Q: What does HSE06 hybrid DFT give for the (110) surface of NiCuAl2 [Fm-3m] (6.2 Å film)?
A: The mean density of states in a window of roughly ±0.2 eV centred on E$_{F}$ is 0.290 states/eV per atom.

Task: estimate the DFT (PBEsol) result for IrV$_{3}$(110) [Fm$\bar{3}$m] (film 8.4 angstroms in thickness).
Answer: mean density of states in a window of roughly ±0.2 eV centred on E$_{F}$ 0.892 states/eV per atom

Q: What does HSE06 hybrid DFT give for the (010) surface of LaIrAl [Pnma] (6.4 Å film)?
A: The mean density of states in a window of roughly ±0.2 eV centred on E$_{F}$ is 0.361 states/eV per atom.

Q: What does r2SCAN+SOC give for Ru [R$\bar{3}$m]?
A: The mean density of states in a window of roughly ±0.2 eV centred on E$_{F}$ is 0.837 states/eV per atom and the ⟨v$_{F}$⟩ is 5.538 10⁵ m/s.

Q: What does HSE12 give for BiAu$_{2}$Y$_{2}$ [P4/mbm]?
A: The mean density of states in a window of roughly ±0.2 eV centred on E$_{F}$ is 0.402 states/eV per atom.

Task: estimate the DFT (PBEsol) result for Zn$_{4}$AgNi(100) [C2/m] (film 4.3 angstroms in thickness).
Answer: mean density of states in a window of roughly ±0.2 eV centred on E$_{F}$ 0.563 states/eV per atom

Task: estimate the SOGGA result for NiPd$_{2}$(001) [Immm] (film 12.2 angstroms in thickness).
Answer: mean density of states in a window of roughly ±0.2 eV centred on E$_{F}$ 1.725 states/eV per atom, degree of spin polarisation around E$_{F}$ -76.48 % and largest single-site spin moment (m$_{max}$) 0.943 Bohr magnetons

Task: estimate the BEEF-vdW result for RhRu$_{4}$Ti$_{5}$ [P4/mmm].
Answer: mean density of states in a window of roughly ±0.2 eV centred on E$_{F}$ 0.427 states/eV per atom

Task: estimate the DFT-LDA result for Fe(001) [Fm$\bar{3}$m] (film 10.2 angstroms in thickness) (remark: doubtful).
Answer: mean density of states in a window of roughly ±0.2 eV centred on E$_{F}$ 1.417 states/eV per atom, degree of spin polarisation around E$_{F}$ -17.39 % and largest single-site spin moment (m$_{max}$) 2.440 Bohr magnetons

Q: What does DFT (PBEsol) give for Pd$_{2}$NpSi$_{2}$(100) [I4/mmm] (film 4.0 angstroms in thickness) (remark: not the ground state)?
A: The mean density of states in a window of roughly ±0.2 eV centred on E$_{F}$ is 1.837 states/eV per atom, the degree of spin polarisation around E$_{F}$ is 63.91 % and the largest single-site spin moment (m$_{max}$) is 3.654 Bohr magnetons.

Q: What does DFT (PBEsol) give for SrCa2Al [P4/mmm]?
A: The mean density of states in a window of roughly ±0.2 eV centred on E$_{F}$ is 0.949 states/eV per atom, the ⟨v$_{F}$⟩ is 3.607 10⁵ m/s, the Voigt–Reuss–Hill shear modulus is 13.36 GPa, the isotropic Young's modulus in the Voigt–Reuss–Hill (VRH) scheme is 33.32 GPa, the C11 is 37.94 GPa and the C12 is 10.73 GPa.

Task: estimate the r2SCAN meta-GGA result for the (001) surface of MgIrO4 [P21/c] (7.5 Å film).
Answer: mean density of states in a window of roughly ±0.2 eV centred on E$_{F}$ 0.680 states/eV per atom

Task: estimate the r2SCAN+rVV10 result for the (101) surface of Ti5NiGa4 [P4/mmm] (11.0 Å film) (remark: doubtful).
Answer: mean density of states in a window of roughly ±0.2 eV centred on E$_{F}$ 0.648 states/eV per atom, degree of spin polarisation around E$_{F}$ 8.09 % and largest single-site spin moment (m$_{max}$) 1.417 Bohr magnetons

Q: What does r2SCAN meta-GGA give for a (100) slab of SnTi$_{5}$ (thickness ~8 Å, Hf replacing the outermost Ti atoms)?
A: The mean density of states in a window of roughly ±0.2 eV centred on E$_{F}$ is 0.963 states/eV per atom.

Q: What does DFT (PBEsol) give for VCl$_{3}$ [P$\bar{3}$1m]?
A: The mean density of states in a window of roughly ±0.2 eV centred on E$_{F}$ is 1.048 states/eV per atom, the degree of spin polarisation around E$_{F}$ is 100 % and the largest single-site spin moment (m$_{max}$) is 1.825 Bohr magnetons.

Task: estimate the BEEF-vdW result for a (100) slab of Rh$_{7}$V$_{3}$ (roughly 13 Å in thickness, a {110} face of the cubic parent, outermost rhodium substituted with gold).
Answer: mean density of states in a window of roughly ±0.2 eV centred on E$_{F}$ 1.004 states/eV per atom

Q: What does r2SCAN meta-GGA give for Ga$_{3}$RhSr(100) [I4mm] (film 6.5 angstroms in thickness)?
A: The mean density of states in a window of roughly ±0.2 eV centred on E$_{F}$ is 0.637 states/eV per atom.

Q: What does DFT (PBEsol) give for a (100) slab of PdMgSr (thickness ~8 Å, Si replacing the outermost Pd atoms)?
A: The mean density of states in a window of roughly ±0.2 eV centred on E$_{F}$ is 0.585 states/eV per atom.

Task: estimate the r2SCAN meta-GGA result for Rh$_{5}$Cr$_{2}$(001) [C2/c] (film 16.9 angstroms in thickness) (remark: doubtful).
Answer: mean density of states in a window of roughly ±0.2 eV centred on E$_{F}$ 1.047 states/eV per atom, degree of spin polarisation around E$_{F}$ 34.08 % and largest single-site spin moment (m$_{max}$) 3.429 Bohr magnetons

Task: estimate the r2SCAN meta-GGA result for LaCo2AsN [Cmcm].
Answer: mean density of states in a window of roughly ±0.2 eV centred on E$_{F}$ 0.587 states/eV per atom, degree of spin polarisation around E$_{F}$ -22.73 % and largest single-site spin moment (m$_{max}$) 1.436 Bohr magnetons

Q: What does r2SCAN meta-GGA give for the (010) surface of C54 TiGe2 [Fddd] (10.7 Å film)?
A: The mean density of states in a window of roughly ±0.2 eV centred on E$_{F}$ is 0.461 states/eV per atom.

Q: What does HSE06 hybrid DFT give for LiYCu2P2 [P-3m1]?
A: The mean density of states in a window of roughly ±0.2 eV centred on E$_{F}$ is 0.035 states/eV per atom.

Q: What does DFT (PBEsol) give for FeRu$_{3}$Sc$_{4}$(100) [I4/mmm] (film 8.9 angstroms in thickness)?
A: The mean density of states in a window of roughly ±0.2 eV centred on E$_{F}$ is 1.119 states/eV per atom and the largest single-site spin moment (m$_{max}$) is 2.402 Bohr magnetons.

Task: estimate the DFT-LDA result for ScMnSi [P4/nmm].
Answer: mean density of states in a window of roughly ±0.2 eV centred on E$_{F}$ 0.757 states/eV per atom, degree of spin polarisation around E$_{F}$ -19.32 % and largest single-site spin moment (m$_{max}$) 2.159 Bohr magnetons

Task: estimate the DFT (PBEsol) result for Ni$_{5}$Pt$_{2}$Fe$_{3}$(110) [P4/mmm] (film 7.3 angstroms in thickness).
Answer: mean density of states in a window of roughly ±0.2 eV centred on E$_{F}$ 1.122 states/eV per atom, degree of spin polarisation around E$_{F}$ -56.29 % and largest single-site spin moment (m$_{max}$) 3.035 Bohr magnetons

Task: estimate the r2SCAN+SOC result for CuPtLa$_{2}$Mg$_{4}$ [Amm2].
Answer: mean density of states in a window of roughly ±0.2 eV centred on E$_{F}$ 0.516 states/eV per atom

Task: estimate the HSE06 hybrid DFT result for the (110) surface of Ca5Pd4Ag [P4/mmm] (7.4 Å film).
Answer: mean density of states in a window of roughly ±0.2 eV centred on E$_{F}$ 0.333 states/eV per atom

Q: What does r2SCAN meta-GGA give for Al$_{3}$NiPt$_{2}$Hf$_{3}$(10$\bar{1}$0) [P$\bar{6}$2m] (film 6.1 angstroms in thickness) (remark: doubtful)?
A: The mean density of states in a window of roughly ±0.2 eV centred on E$_{F}$ is 0.758 states/eV per atom.

Task: estimate the HSEsol result for TaTi$_{2}$(10$\bar{1}$1) [P6/mmm] (film 11.3 angstroms in thickness) (remark: doubtful: the cells may differ in a second way, such as a distortion that only some of them made, so their differences needn't come from the stated change).
Answer: mean density of states in a window of roughly ±0.2 eV centred on E$_{F}$ 1.124 states/eV per atom

Q: What does r2SCAN meta-GGA give for a (10-11) film of Ta2W3Mo2 (about 11 Å thick (on the ordered crystal's own axes), with Ti for the outermost Ta)?
A: The mean density of states in a window of roughly ±0.2 eV centred on E$_{F}$ is 0.719 states/eV per atom.

Task: estimate the vdW-DF3-opt2 result for Pd$_{5}$Ir(11$\bar{2}$0) [P$\bar{6}$m2] (film 8.2 angstroms in thickness).
Answer: mean density of states in a window of roughly ±0.2 eV centred on E$_{F}$ 1.999 states/eV per atom

Task: estimate the r2SCAN meta-GGA result for SnPtSc$_{2}$(110) [P4/mmm] (film 9.3 angstroms in thickness).
Answer: mean density of states in a window of roughly ±0.2 eV centred on E$_{F}$ 0.360 states/eV per atom